Calculated properties

Within rev-vdW-DF2 on r²SCAN+rVV10 geometries, the reaction P=O + H2O → P(OH)-OH of one molecule with one P=O bond in PSG with a cation fraction P/(P + Si) of 1/9 (model Si32P4O74) (at one 1.46 Å bond picked as typical, with the attacked P bonded to 4 O, and the double bond's O to 1 P) (remark: barely checked against measurements; the glass is a bond-switching model; probably about 0.2 eV too low, to judge by coupled cluster on molecules) is found to have an ETS (vs. free gas + empty glass) of 0.98 eV and an ETS − E(lowest state of the molecule beside the bond) of 1.54 eV. Within r²SCAN, an Al atom (bonded to 3 O at 1.87 to 1.97 Å and 3 W at 2.62 to 3.05 Å; 2.2 Å into the amorphous Al2O3 from the electrode's outer plane) in a stack of amorphous Al2O3 between W(110) electrodes (remark: one small model of the interface; the stack has a lower, rebuilt form) is found to have a ground-state Bader charge of Al of 2.08 e and an electron gain Δn at the core-hole site (bands within ~1 eV of EF) of 0.09. The reaction O-H* + MoO2Cl2 → O-MoO2Cl* + HCl at a full inhibitor layer of pyridine (bound by pyridine → pyridine*; 2.1 per nm²) on a-SiO2 slab with 4.1 surface OH per nm² (1.45 nm² periodic slab, gas held at 10 Pa) was studied in transition-state theory on optB88-vdW//r²SCAN+rVV10 (remark: not checked against measurements; one patch of a glass that a learned potential made; the slab has a lower form; with estimated vibrations), where its Arrhenius activation energy at 400 °C, relative to the adsorbed state equals 0.93 eV, its log10(k/s⁻¹) from the adsorbed state at 400 °C equals 6.2, its log10 of the reverse rate constant in s⁻¹ at 400 °C equals 12.4 and its log10 of the fraction of impinging molecules that react at 400 °C equals -3.4. Within rev-vdW-DF2//r²SCAN+rVV10, the reaction AsH3(g) → AsH2* + H* (dissociative adsorption; AsH2 goes to the Ga atom and H to the As atom) at two top atoms that surface each other across a trough (bare Ga and bare As) on clean GaAs(110) surface (1.35 nm² simulation cell) (remark: r2SCAN+rVV10 missed its lab check on barriers) is found to have an activation barrier from the adsorbed state of 0.42 eV, an energy of the transition state above the separated reactants of -0.08 eV and a reverse activation energy of 0.24 eV. O-site N adjacent to an Al vacancy defect in α-aluminium oxide (q = -3, S = 1/2, approximately C1 symmetry) was studied in r²SCAN on HSE06 geometries, where its sum of Al atomic spin populations equals 0.00 electrons, its sum of N atomic spin populations equals 0.86 electrons and its sum of O atomic spin populations equals 0.13 electrons. Within HISS + transition-state theory with r²SCAN prefactors, interstitial H in amorphous In-Ga-Zn oxide (In:Ga:Zn = 1:1:2) (162-atom sample no. 8) (remark: a learned potential made the glass; the activation energy is too high, to judge by measurements) is found to have a log₁₀(D / cm² s⁻¹) in charge state +1 at 100 °C of -17.2, a log₁₀(D / cm² s⁻¹) in charge state +1 at 200 °C of -13.9, a log₁₀(D / cm² s⁻¹) in charge state +1 at 300 °C of -11.8 and a log₁₀(D / cm² s⁻¹) in charge state +1 at 400 °C of -10.4. Within PBEsol on HSE06 geometries, an interstitial Ni atom in gallium(III) nitride (charge +2, spin 1, about C3v symmetry, nucleus: Ga with 4 N at 1.94 to 1.99 Å, 3.79 Å from the atom with the most spin, mean of 3 alike) (remark: the isotropic part lacks core polarization) is found to have an isotropic hf interaction constant a of ⁶⁹Ga of -0.06 MHz and an anisotropic part (A∥ − a_iso)/2 of the ⁶⁹Ga hyperfine interaction of 1.02 MHz. Within RPBE//rev-vdW-DF2, hfac* + N2H4* → Hhfac* + NH2NH* on Rh(111) (Hhfac: hexafluoroacetylacetone (enol), hfac: hexafluoroacetylacetonate) (remark: not checked against measurements) is found to have an energy of reaction with all species adsorbed separately of -0.27 eV. Within harmonic transition-state theory on optB88-vdW//rev-vdW-DF2, CO* -> C* + O* on Si-terminated CoSi2(111) (remark: the same calculation in rev-vdW-DF2 missed its lab check on barriers; the surface itself rearranges; a much lower path may exist) is found to have a log10(kf/s⁻¹) at 200 °C of -9.8, a log10(kf/s⁻¹) at 300 °C of -6.0, a log10(kf/s⁻¹) at 400 °C of -3.3, a log10 of the reverse rate coefficient in s⁻¹ per surface site at 300 °C, for unit coverages of the reacting species of 6.9 and a log10 of the reactive sticking coefficient at 300 °C of -9.8. HN(CH3)2 adsorbed on the Co(0001) surface was studied in detailed balance with unit sticking on optB88-vdW//rev-vdW-DF2 (remark: the same calculation in rev-vdW-DF2 missed its lab check on binding energies), where its log10 of the thermal desorption rate constant k_des in s⁻¹ at 200 °C equals 5.6, its log10 of the thermal desorption rate constant k_des in s⁻¹ at 300 °C equals 7.5 and its log10 of the thermal desorption rate constant k_des in s⁻¹ at 400 °C equals 8.8. Within r²SCAN, Sc-doped wurtzite GaN with Sc on 16.7% of cation sites ((0001) film, -1% epitaxial strain, one Ga40Sc8N48 SQS supercell) (remark: not checked against measurements) is found to have a static dielectric constant perpendicular to c at fixed strain of 9.96 and an ε∥(0) for E ∥ c at fixed strain of 11.48. the Ar–Co pair (neutral atoms, isolated) (zero of energy at infinitely separated atoms, lowest electronic state obtained) was studied in scalar-relativistic LDA (remark: not checked against measurements), where its E_int at R = 1.1 Å equals 39.10 eV, its E_int at R = 1.2 Å equals 24.89 eV, its E_int at R = 1.3 Å equals 15.61 eV, its E_int at R = 1.4 Å equals 9.391 eV, its E_int at R = 1.5 Å equals 5.414 eV and its E_int at R = 1.6 Å equals 2.983 eV. Within r²SCAN on r²SCAN+rVV10 geometries, a free-standing (110) film of 2 cation layers cut from tetragonal (P42/nmc) HfO2 (indexed on a 3.6 × 3.6 × 5.2 Å cell, bare, held to its symmetry) (remark: not checked against measurements) is found to have a bulk energy of the parent phase with respect to monoclinic P21/c bulk of 147.5 meV per cation. Within RPBE, Mn solute atom in the Σ7 (321)/[-111] symmetric tilt GB in face-centred cubic Cu (one segregated atom for every 0.96 nm² of boundary) (remark: the same calculation in r2SCAN missed its lab check) is found to have an E_seg at the most favorable segregation site, relative to a substitutional site in bulk Cu (negative if bound) of -0.24 eV. Within HSE06 on r²SCAN geometries, an In atom (bonded to 5 O; 3.08 Å from the defect) at interstitial H (charge -1; as H on metal; nearest metals In at 1.8 Å, In at 2.2 Å, In at 2.5 Å, In at 3.0 Å and In at 3.1 Å) in amorphous In-Ga-O with In:Ga = 3:1 (remark: such values missed their lab check, which had only other elements; a learned potential made the glass; usually not the lowest form at this charge) is found to have a ¹¹⁵In nuclear quadrupole coupling constant (C_Q) of 218 MHz. Within harmonic transition-state theory on RPBE//rev-vdW-DF2, the elementary step CHCC* → CH* + C2* on Ni-terminated δ-phase Ni2Si(100) (b < a < c setting) is found to have a log10(kf/s⁻¹) at 200 °C of -2.8, a log10(kf/s⁻¹) at 300 °C of 0.0, a log10(kf/s⁻¹) at 400 °C of 1.9 and a log10 of the reverse rate coefficient in s⁻¹ per surface site at 300 °C, for unit coverages of the reacting species of 4.1. polar orthorhombic (Pca21) ZrO2 with In on 3.12% of the cation sites and Nb on 3.12% of the cation sites (stress-free, one quasi-random Zr30InNbO64 cell, single domain, axis 1 the long one and 3 along the polarization as counted from fluorite) was studied in r²SCAN (remark: not checked against measurements), where its elastic stiffness constant C11 equals 336 GPa, its elastic stiffness constant C22 equals 381 GPa, its elastic stiffness constant C33 equals 375 GPa, its elastic stiffness constant C23 equals 124 GPa, its elastic stiffness constant C13 equals 96 GPa and its elastic stiffness constant C12 equals 128 GPa. Within transition-state theory on ωB97M-V//r²SCAN+rVV10, the reaction N-H* + Ru(dmbd)(CO)3 → N-Ru(CO)3(dmbd·H)* (Ru(dmbd)(CO)3 = tricarbonyl(2,3-dimethylbutadiene)ruthenium) on a-Si3N4 with 4.3 NH2/nm² and 4.3 NH/nm² (1.16 nm² periodic slab, gas held at 10 Pa) (remark: r2SCAN+rVV10 missed its lab check on sticking probabilities; a lower path may exist; its edge-sharing tetrahedra may be unusually reactive; one patch of a glass that a learned potential made; the slab has a lower form; with estimated vibrations) is found to have a log10(k/s⁻¹) from the adsorbed state at 250 °C of -5.4. Within r²SCAN, an In atom (bonded to 5 O at 2.07 to 2.28 Å) in In-Ga-Zn oxide (amorphous, 3:1:2 metal atomic ratio) (defect-free, melt-quenched sample 4) (remark: such values missed their lab check, which had only other elements; a learned potential made the glass) is found to have a ¹¹⁵In nuclear quadrupole coupling constant (C_Q) of -295 MHz and a η (EFG) of 0.80. A Cl atom (bonded to Si of the surface) of reacted SiHCl3 (split into Cl2HSi (on Si) and Cl (on Si)) on p(2×2) asymmetric-dimer reconstruction of clean Si(100) (surface coverage 0.85 nm⁻²) was studied in r²SCAN on r²SCAN+rVV10 geometries (remark: other products may be lower), where its ground-state Bader charge of Cl equals -0.76 e, its Bader charge on Cl in the core-hole state, including the charge of the hole equals -0.03 e and its core-hole-induced increase in the adsorbate's Bader electron count (overestimates CT) equals 0.15. Within PBEsol + Boltzmann transport with a constant mean free path, L12 InPt3 (Pm-3m) (r²SCAN geometry) (remark: the same calculation in r2SCAN missed its lab check) is found to have a weak-field ordinary Hall coefficient at 295 K of 2.33 ×10⁻¹⁰ m³/C. Within ωB97M-V//ωB97X-D3(BJ), gaseous MgH(NH2) (name: amidohydridomagnesium) is found to have a cation energy change on optimisation from the neutral molecule's geometry of -0.28 eV. Within r²SCAN with semicore states, a Zn atom (bonded to 4 O at 1.92 to 1.99 Å) in In-Ga-Zn oxide (amorphous, 2:1:2 metal atomic ratio) (defect-free, melt-quenched sample 1) (remark: such values missed their lab check; a learned potential made the glass) is found to have a ⁶⁷Zn C_Q of 17.0 MHz. A Si atom (in C4H12NSi; bonded to 2 C and N, and to N of the surface) of reacted SiMe3(NMe2) (split into C4H12NSi (on Al and N) and CH3 (on Al)) on bare AlN(10-10) (coverage 1.08 per nm²) was studied in HSE06 ΔSCF on r²SCAN+rVV10 geometries (remark: not checked against measurements; other products may be lower), where its binding-energy shift ΔEB of the Si 2p3/2 level from that of Si bound to N and 3 C in gaseous (CH3)3SiN(CH3)2 equals 0.43 eV.